Computed values

With r2SCAN, we obtain for In₅As₂P₃ (R3m, #160) a volume per atom of 26.8 Å³ per atom. Calculations on Ba₂CaMoO₆ (C2/m, #12) with revTPSS (remark: doubtful: it includes the strain energy of another functional's geometry) yield an E_f of -2.71 eV per atom. With PBEsol, we obtain for HfMoWC₂ (R3m, #160) an E_f of -0.24 eV per atom. With HSEsol, we obtain for L12 PdCu₃ (Pm3̄m, #221) (remark: without LO-TO splitting) a highest Γ-point phonon frequency of 242 cm^-1. With PET-OMat-S (machine-learned potential), we obtain for InGa₃AlSb₅ (R3m, #160) (under biaxial strain of -2% in the (0001) plane) a wavenumber of the lowest-lying optical phonon at the Brillouin zone centre (negative if imaginary) of 28.64 cm^-1. Calculations on In₃GaN₃Sb (Pm, #6) with PBEsol (remark: without LO-TO splitting) yield a highest Γ-point phonon frequency of 634 cm^-1. Calculations on LaAuSn (P6₃mc, #186) (under biaxial strain of +2% in the (0001) plane) with HSE06 yield a strain energy of 9.397 meV atom⁻¹ and a half-trace of the in-plane stress tensor (compression negative) of 2.868 GPa. Calculations on LaScO3 (P-6m2) (on the lattice of LaYO3) with r2SCAN yield a mean nearest-neighbor separation of 2.308 Å and a mean distance between the scandium site and the 6 closest atoms of 2.262 Å. Calculations on silicon(IV) chloride (I4̄2m, #121) with DD-r2SCANH yield a calculated min. direct gap of 10.09 eV. With HSE06, we obtain for ScGaAl₂N₄ (P4̄2m, #111) (-4.5% axial strain in the [001] direction) a calculated min. direct gap of 4.665 eV. With HISS, we obtain for WMoSi₄ (P4/mmm, #123) a calculated band gap Eg of 0.00 eV. Calculations on CaAuCuGe₂ (I4̄m2, #119) with HSE06 yield a calculated band gap Eg of 0.00 eV. With MN15, we obtain for KRb3Sr4Bi4 (I4mm) (+3.6% biaxial strain in the (001) plane) a calculated min. direct gap of 1.988 eV. With HSEsol, we obtain for TiRu₄Al₃ (I4/mmm, #139) a second-order elastic constant C33 of 430.4 GPa, a second-order elastic constant C44 of 113.2 GPa, a Poisson's ratio (Hill) of 0.281, a polycrystalline longitudinal sound velocity of 6.954 km s⁻¹, an aggregate shear-wave velocity VS of 3.836 km s⁻¹ and a θD from the mean sound velocity of 539.2 K. Calculations on TiZr3Nb2N6 (P-6m2) with PBEsol yield an electrical resistivity at 300 K of 40.5 μΩ·cm. With r2SCAN, we obtain for Ta₃Ru (Pm3̄n, #223) (in the unit cell of Mo₃Ru) an electrical resistivity at 300 K of 17.4 μΩ·cm.